Calculations on VMo₄(100) surface (space group C2/m, monoclinic) (18.9 Å thin film) with MS-PBEl yield a work function Φ of 3.98 eV.

With r²SCAN, we obtain for Y₆CoBr₁₀ (space group P1̄, triclinic) a magnetization M of 0.06 μB/atom.

With r²SCAN+D3(BJ), we obtain for a sheet of WVS4 (space group Pmma) (1 layer) a work function Φ of 5.97 eV.

With GGA-PBEsol, we obtain for palladium on the selenium site (Pd_Se) (site 1 of 2) in ε-indium monoselenide (space group P6̄m2, hexagonal) (substitution level 1/16) (remark: doubtful: it includes the strain energy of another functional's geometry) a ΔE_sub of 1.54 eV.

Calculations on a neutral missing tin atom (V_Sn) (site 1 of 2) in AgSn₂Sb₃ (space group Cc, monoclinic) (supercell of 36 atoms) with GGA-PBEsol (remark: doubtful: a label or description may not fit the structure that was computed) yield an avg. 1NN radial relaxation around the defect (+ outward, − inward) of -0.677 Å.

With HSE, we obtain for chlorine on the selenium site (Cl_Se) (site 2 of 2) in Na₂PdSe₂ (space group Cmc2₁, orthorhombic) (doped with 8.33% chlorine) a theoretical largest gap near EF of 0.853 eV, a theoretical gap between the highest occupied and lowest unoccupied levels of 0.303 eV, a total spin magnetic moment of the cell of 1 μB and a maximum atom-resolved spin moment of 0.315 μB.

With r²SCAN, we obtain for a (001)-cut slab of AgSnMnTe₃ (thickness ≈ 9 Å, indices referred to the ordered cell) a work function Φ of 5.00 eV.

Calculations on a neutral lanthanum-on-barium antisite (La_Ba) in BaLaTe₂ (space group R3m, rhombohedral) (28-atom cell, chemical potentials of the pure elements) with r²SCAN yield a defect formation energy of 0.66 eV.